As at the Cu(111)/Ru(0001) coincidence interface, one solute atom per 0.72 nm², matched at 13:12 surface cells, rotated by 16.1°, Ru strained by -2.7% and -2.7% by r²SCAN (remark: this method missed its lab check; an idealized interface, with no sites tried inside the Ru; the conductor would break within itself first) → Rice-Wang embrittlement energy per solute atom, signed negative for embrittlers and positive for cohesion enhancers, solute ending up on the Ru fracture surface -1.67 eV, segregation-induced change in ideal work of fracture per unit area, solute ending up on the Ru fracture surface -0.37 J m⁻²
Ti at the coincidence interface of Ir(111) with Ti(0001), one solute atom per 1.02 nm², matched at 16:13 surface cells, rotated by 13.9°, Ti strained by 2.7% and 2.7% by RPBE (remark: the same calculation in r2SCAN missed its lab check; an idealized interface, with no sites tried inside the Ti; the interface's composition is only metastable; the conductor would break within itself first) → Rice-Wang embrittlement energy per solute atom, signed negative for embrittlers and positive for cohesion enhancers, solute ending up on the Ir fracture surface -0.43 eV
C at the Σ13 symmetric tilt grain boundary of bcc W with boundary plane (431) and tilt axis [-111], one solute atom per 1.02 nm² by r²SCAN (remark: only its sign was checked against measurements) → Rice-Wang change in work of separation per solute atom, solute at its most stable site on either fracture surface (negative if embrittling) -0.06 eV, W_sep(segregated) − W_sep(clean), solute at the lowest-energy site on either fracture surface -0.01 J m⁻²
Sn at the coincidence interface of Ru(0001) with Ti-terminated TiN(111), one solute atom per 1.01 nm², matched at 16:13 surface cells, rotated by 13.9°, TiN strained by 0.3% and 0.3% by RPBE (remark: the same calculation in r2SCAN missed its lab check; an idealized interface, with no sites tried inside the TiN; the conductor would break within itself first) → Rice-Wang embrittlement energy per solute atom, signed negative for embrittlers and positive for cohesion enhancers, solute ending up on the Ru fracture surface -1.58 eV
Cu replacing Al at the coincidence heterointerface of RuAl(110) and the Si-terminated (111) face of 3C-SiC, one solute atom per 1.64 nm², matched at 13:20 surface cells, rotated by 16.1°, SiC strained by 0.8% and -1.3% by GGA-PBEsol (remark: the same calculation in r2SCAN missed its lab check; an idealized interface, with no sites tried inside the SiC) → ΔW_sep per solute atom (Rice-Wang), solute on the RuAl fracture surface, negative for embrittlement 0.69 eV
silicon solute at the Σ11[1-10](332) symmetrical tilt grain boundary in face-centered cubic aluminum, one solute atom per 1.12 nm² by GGA-PBEsol (remark: only its sign in r2SCAN was checked against measurements) → Rice-Wang change in work of separation per solute atom, solute at its most stable site on either fracture surface (negative if embrittling) -0.05 eV
Sb at the (530)[001] Σ17 symmetric tilt GB in bcc Mo, one solute atom per 0.87 nm² by GGA-PBEsol (remark: only its sign in r2SCAN was checked against measurements) → Rice-Wang change in work of separation per solute atom, solute at its most stable site on either fracture surface (negative if embrittling) -2.48 eV
P substituting for Al at the RuAl(110)/Ta-terminated WC-type TaN(0001) coincidence interface, one solute atom per 1.51 nm², matched at 6:10 surface cells, rotated by 24.7°, TaN strained by 1.6% and -0.5% by r²SCAN (remark: this method missed its lab check; an idealized interface, with no sites tried inside the TaN; the host has moments that may be an artifact; may not be fully relaxed; the conductor would break within itself first) → ΔW_sep per solute atom (Rice-Wang), solute on the RuAl fracture surface, negative for embrittlement -0.06 eV, ΔW_sep (solute on the RuAl fracture surface) -0.01 J m⁻²
interstitial N at the coincidence interface of C54 TiSi2(001) with N-terminated TiN(111), one solute atom per 1.38 nm², matched at 7:19 surface cells, rotated by 4.2°, TiN strained by -3.1% and -3.6%, with a the shortest axis and c the longest by GGA-PBEsol (remark: the same calculation in r2SCAN missed its lab check; an idealized interface, with no sites tried inside the TiN; may depend strongly on the coverage; the conductor would break within itself first; the fracture surfaces are metastable) → ΔW_sep per solute atom (Rice-Wang), solute on the TiN fracture surface, negative for embrittlement 0.94 eV
Ni at the Σ13 symmetric tilt grain boundary of fcc Cu with boundary plane (510) and tilt axis [001], one solute atom per 0.98 nm² by GGA-PBEsol (remark: only its sign in r2SCAN was checked against measurements) → Rice-Wang change in work of separation per solute atom, solute at its most stable site on either fracture surface (negative if embrittling) -0.01 eV
W substituting for Co at the coincidence interface of Si-terminated CoSi₂(111) with Ta-terminated WC-type TaN(0001), one solute atom per 0.86 nm², matched at 7:12 surface cells, rotated by 10.9°, TaN strained by -2.2% and -2.2% by RPBE (remark: the same calculation in r2SCAN missed its lab check; an idealized interface, with no sites tried inside the TaN; the conductor would break within itself first) → ΔW_sep per solute atom (Rice-Wang), solute on the TaN fracture surface, negative for embrittlement 2.51 eV
Mn_Mo substitution at the coincidence-site-lattice interface between tetragonal MoSi₂(110) and β-Si₃N₄(0001), one solute atom per 0.53 nm², matched at 3:1 surface cells, rotated by 29.9°, Si3N4 strained by 3.1% and 2.8% by r²SCAN (remark: this method missed its lab check; an idealized interface, with no sites tried inside the Si3N4; the fracture surfaces are metastable; includes a transfer of charge that parted faces wouldn't have) → ΔW_sep per solute atom (Rice-Wang), solute on the Si₃N₄ fracture surface, negative for embrittlement 1.06 eV, ΔW_sep (solute on the Si₃N₄ fracture surface) 0.32 J m⁻²
Co substituting for Ru at the Σ9 (221)[1-10] symmetric tilt grain boundary in CsCl-type RuAl, one solute atom per 0.80 nm² by GGA-PBEsol (remark: not checked against measurements; the fracture surfaces are metastable) → Rice-Wang change in work of separation per solute atom, solute at its most stable site on either fracture surface (negative if embrittling) -0.85 eV
substitutional Al on an Mo site at the coincidence interface between tetragonal MoSi₂(110) and Si-terminated cubic 3C-SiC(111), one solute atom per 0.71 nm², matched at 4:9 surface cells, rotated by 0.1°, SiC strained by -2% and -2.3% by RPBE (remark: the same calculation in r2SCAN missed its lab check; an idealized interface, with no sites tried inside the SiC; includes a transfer of charge that parted faces wouldn't have) → ΔW_sep per solute atom (Rice-Wang), solute on the SiC fracture surface, negative for embrittlement -1.18 eV
Ag_Al at the Σ3 (111)[1-10] STGB in CsCl-type RhAl, one solute atom per 0.61 nm² by RPBE (remark: not checked against measurements; the fracture surfaces are metastable) → Rice-Wang change in work of separation per solute atom, solute at its most stable site on either fracture surface (negative if embrittling) -0.63 eV
Mn substituting for Al at the Σ7 (321)[-111] symmetric tilt grain boundary in CsCl-type NiAl, one solute atom per 0.92 nm² by GGA-PBEsol (remark: not checked against measurements) → free-surface minus interface segregation energy per solute atom (Rice-Wang, negative = embrittling), with the solute at its as-cleaved surface site 0.20 eV
Ti at the Σ9 (114)[1-10] symmetric tilt grain boundary in fcc Rh, one solute atom per 1.23 nm² by GGA-PBEsol (remark: only its sign in r2SCAN was checked against measurements; the fracture surfaces are metastable) → Rice-Wang change in work of separation per solute atom, solute at its most stable site on either fracture surface (negative if embrittling) -0.23 eV
W at the Rh(111)/TaN(0001) coincidence interface with N-terminated WC-type TaN, one solute atom per 1.00 nm², matched at 16:13 surface cells, rotated by 13.9°, TaN strained by 1.5% and 1.5% by GGA-PBEsol (remark: the same calculation in r2SCAN missed its lab check; an idealized interface, with no sites tried inside the TaN; the fracture surfaces are metastable) → ΔW_sep per solute atom (Rice-Wang), solute on the TaN fracture surface, negative for embrittlement 1.08 eV
O at the fcc Au Σ5 (210)[001] symmetric tilt GB, one solute atom per 0.76 nm² by r²SCAN (remark: only its sign was checked against measurements) → Rice-Wang change in work of separation per solute atom, solute at its most stable site on either fracture surface (negative if embrittling) -0.79 eV, W_sep(segregated) − W_sep(clean), solute at the lowest-energy site on either fracture surface -0.17 J m⁻²
S at the Cu(111)/Mo(110) coincidence interface, one solute atom per 1.11 nm², matched at 10:8 surface cells, rotated by 5.3°, Mo strained by 0.3% and -1.7% by GGA-PBEsol (remark: the same calculation in r2SCAN missed its lab check; an idealized interface, with no sites tried inside the Mo; the conductor would break within itself first) → Rice-Wang embrittlement energy per solute atom, signed negative for embrittlers and positive for cohesion enhancers, solute ending up on the Cu fracture surface -1.27 eV
Mg on the Si site at the (112)[1-10] symmetric tilt grain boundary in C11b WSi₂, one solute atom per 0.82 nm² by GGA-PBEsol (remark: not checked against measurements) → Rice-Wang change in work of separation per solute atom, solute at its most stable site on either fracture surface (negative if embrittling) -0.33 eV
Zr at the coincidence interface of Mo(110) with bcc Ta(110), one solute atom per 0.63 nm², matched at 9:8 surface cells, rotated by 19.5°, Ta strained by 1.1% and 1.1% by GGA-PBEsol (remark: the same calculation in r2SCAN missed its lab check; an idealized interface, with no sites tried inside the Ta; an atom of the conductor has entered the other material) → Rice-Wang embrittlement energy per solute atom, signed negative for embrittlers and positive for cohesion enhancers, solute ending up on the Ta fracture surface 0.64 eV
θ-CuAl₂ with Sn substituted on Cu sites at the (112)[1-10] symmetric tilt grain boundary, one solute atom per 0.83 nm² by GGA-PBEsol (remark: not checked against measurements; the fracture surfaces are metastable) → Rice-Wang change in work of separation per solute atom, solute at its most stable site on either fracture surface (negative if embrittling) -1.99 eV
silicon at the coincidence interface joining Mo(110) to a graphene bilayer, one solute atom per 1.12 nm², matched at 16:22 surface cells, rotated by 6.2°, graphene strained by -0.1% and -2.6% by rev-vdW-DF2 (remark: the same calculation in r2SCAN missed its lab check; an idealized interface, with no sites tried inside the graphene) → Rice–Wang ΔW_sep per solute atom (solute on the graphene fracture surface, < 0 if embrittling) 5.33 eV
P at the coincidence interface of W(001) with TiN(001), one solute atom per 0.80 nm², matched at 8:9 surface cells, rotated by 45°, TiN strained by -0.2% and -0.2% by r²SCAN (remark: this method missed its lab check; an idealized interface, with no sites tried inside the TiN) → Rice-Wang embrittlement energy per solute atom, signed negative for embrittlers and positive for cohesion enhancers, solute ending up on the W fracture surface -1.71 eV, segregation-induced change in ideal work of fracture per unit area, solute ending up on the W fracture surface -0.34 J m⁻²
Cu substituting for Ni at the coincidence interface of Pnma NiSi(010) with Ta-terminated WC-type TaN(0001), one solute atom per 1.42 nm², matched at 5:19 surface cells, rotated by 7.4°, TaN strained by 3.5% and -3% by RPBE (remark: the same calculation in r2SCAN missed its lab check; an idealized interface, with no sites tried inside the TaN; the conductor would break within itself first) → ΔW_sep per solute atom (Rice-Wang), solute on the NiSi fracture surface, negative for embrittlement -0.26 eV
vanadium at the coincidence-lattice interface of molybdenum (110) with the titanium-terminated (111) face of TiN, one solute atom per 0.98 nm², matched at 14:13 surface cells, rotated by 0.8°, TiN strained by 0.2% and -2.7% by RPBE (remark: the same calculation in r2SCAN missed its lab check; an idealized interface, with no sites tried inside the TiN) → Rice-Wang embrittlement energy per solute atom, signed negative for embrittlers and positive for cohesion enhancers, solute ending up on the Mo fracture surface -0.12 eV
Cr solute at the Cu(111)∥bcc-Ta(110) CSL interface, one solute atom per 0.78 nm², matched at 14:10 surface cells, rotated by 10.2°, Ta strained by 3.1% and -2.7% by RPBE (remark: the same calculation in r2SCAN missed its lab check; an idealized interface, with no sites tried inside the Ta; the conductor would break within itself first) → Rice-Wang embrittlement energy per solute atom, signed negative for embrittlers and positive for cohesion enhancers, solute ending up on the Cu fracture surface 0.34 eV
interstitial F at the metastable form of the coincidence interface of C54 TiSi2(001) with N-terminated wurtzite AlN(000-1), one solute atom per 0.79 nm², matched at 4:9 surface cells, rotated by 0.1°, AlN strained by 2.5% and 1.9%, with a the shortest axis and c the longest by RPBE (remark: the same calculation in r2SCAN missed its lab check; an idealized interface, with no sites tried inside the AlN; the clean interface may be only metastable; a lower, rearranged form on a fracture surface isn't counted; the conductor would break within itself first; the fracture surfaces are metastable; includes a transfer of charge that parted faces wouldn't have) → ΔW_sep per solute atom (Rice-Wang), solute on the AlN fracture surface, negative for embrittlement 1.27 eV
Mn substituting for Sc at the Al₃Sc(111)/Ta-terminated WC-type TaN(0001) coincidence interface, one solute atom per 0.87 nm², matched at 1:4 surface cells, rotated by 0°, TaN strained by -1.6% and -1.6% by RPBE (remark: the same calculation in r2SCAN missed its lab check; an idealized interface, with no sites tried inside the TaN; the conductor would break within itself first) → ΔW_sep per solute atom (Rice-Wang), solute on the TaN fracture surface, negative for embrittlement 1.55 eV
substitutional W on the Si site at the Si-terminated CoSi₂(111)/Ru(0001) coincidence interface, one solute atom per 0.86 nm², matched at 7:13 surface cells, rotated by 5.2°, Ru strained by 2% and 2% by RPBE (remark: the same calculation in r2SCAN missed its lab check; an idealized interface, with no sites tried inside the Ru; the conductor would break within itself first) → Rice-Wang embrittlement energy per solute atom, signed negative for embrittlers and positive for cohesion enhancers, solute ending up on the Ru fracture surface 2.34 eV
substitutional Si on the Ti site at the Σ5 (210)/[001] STGB of rock-salt TiN, one solute atom per 0.80 nm² by r²SCAN (remark: not checked against measurements) → Rice-Wang change in work of separation per solute atom, solute at its most stable site on either fracture surface (negative if embrittling) -0.68 eV, W_sep(segregated) − W_sep(clean), solute at the lowest-energy site on either fracture surface -0.14 J m⁻², free surface segregation energy E_seg (bulk TiN substitutional reference, solute in its lowest-energy site on either fracture surface, exothermic negative) -1.61 eV